According to DD-PBE0, oxygen vacancy (V_O) in amorphous tin zinc oxide with Sn:Zn = 2:1 (remark: a learned potential made the glass; not checked against measurements) has a σ_sites of the minimum single-hop vacancy hopping barrier, q = +2 of 0.44 eV.
According to HSE06 (relaxed in HSE06), F at an interstitial site in amorphous In-Ga oxide (In:Ga = 2:1 at. ratio) (remark: a learned potential made the glass; not checked against measurements; a lower hop is often missed; one hop doesn't show how mobile it is) has a SD of the lowest hop barrier over sites, F hopping at charge -1 of 0.53 eV.